First-principles data

[r2SCAN+rVV10] a-O-Sr-Ti (20 at.% Sr and 20 at.% Ti, balance O) (remark: a learned potential made the glass): dens. = 4.16 g/cm³
[HSE06] a-Te0.73Si0.18Ge0.09 (remark: a learned potential made the glass): computed band gap excluding tail states = 1.508 eV
[r2SCAN with HSE06's shift] amorphous Hf64Ta36 oxide (remark: a learned potential made the glass): computed Tauc-plot optical bandgap = 4.735 eV, refractive index (633 nm) = 2.134
[r2SCAN+rVV10] a-Si0.45B0.32Al0.23O1.72 (remark: a learned potential made the glass; the cells have voids): glass-limit thermal conductivity at 300 K from Cahill's formula = 1.0 W/(m K), high-temperature minimum thermal conductivity (Cahill model) = 1.1 W/(m K), longitudinal sound velocity = 5.32 km/s, transverse sound velocity = 3.22 km/s
[r2SCAN] a-Al0.73Si0.27O1.64 (remark: a learned potential made the glass): static k value = 7.145
[r2SCAN] Ti0.4Al0.35C0.25 amorphous alloy (remark: a learned potential made the glass): vibrational specific heat (harmonic, T = 500 K) = 0.725 kJ/(kg K), vibrational specific heat (harmonic, T = 600 K) = 0.743 kJ/(kg K)
[r2SCAN+rVV10] a-Zr0.61Ta0.33Nb0.06O2.19 (remark: a learned potential made the glass): glass-limit thermal conductivity at 300 K from Cahill's formula = 0.93 W/(m K), high-temperature minimum thermal conductivity (Cahill model) = 1.0 W/(m K), longitudinal sound velocity = 4.93 km/s, transverse sound velocity = 2.65 km/s
[r2SCAN+rVV10] a-B0.41Si0.4Ti0.19O1.79 (remark: a learned potential made the glass; this method failed its lab check; its conductivities tend to be low): 100 K thermal conductivity by the Allen-Feldman (AF) method = 0.379 W/(m K), 150 K thermal conductivity by the Allen-Feldman (AF) method = 0.501 W/(m K), 200 K thermal conductivity by the Allen-Feldman (AF) method = 0.586 W/(m K), 250 K thermal conductivity by the Allen-Feldman (AF) method = 0.650 W/(m K), 400 K thermal conductivity by the Allen-Feldman (AF) method = 0.773 W/(m K), 500 K thermal conductivity by the Allen-Feldman (AF) method = 0.822 W/(m K)
[r2SCAN+rVV10] amorphous Hf82Mg10La8 oxide (remark: a learned potential made the glass): optical dielectric constant = 4.31, ε_static = 20.9
[r2SCAN+rVV10] a-In0.92Hf0.08O1.54 (remark: a learned potential made the glass): vibrational specific heat (harmonic, T = 500 K) = 0.400 kJ/(kg K), vibrational specific heat (harmonic, T = 600 K) = 0.411 kJ/(kg K)
[r2SCAN+rVV10] a-La0.5Ta0.19Hf0.17Bi0.14O1.77 (remark: a learned potential made the glass; this method failed its lab check; its conductivities tend to be low): Allen–Feldman thermal conductivity κAF at 300 K = 0.686 W/(m K), α(300 K) = 0.312 mm²/s
[HSE06] a-O-Al-Hf (25 at.% Al and 12.5 at.% Hf, balance O), C(O) (remark: this method failed its lab check; a learned potential made the glass): CTL standard deviation across sites, (+2/+1), relative to E_VBM = 0.34 eV, CTL standard deviation across sites, (+1/0), relative to E_VBM = 0.23 eV, CTL standard deviation across sites, (0/-1), relative to E_VBM = 0.44 eV, CTL standard deviation across sites, (-1/-2), relative to E_VBM = 0.77 eV, CTL standard deviation across sites, (+2/0), relative to E_VBM = 0.25 eV, CTL standard deviation across sites, (0/-2), relative to E_VBM = 0.44 eV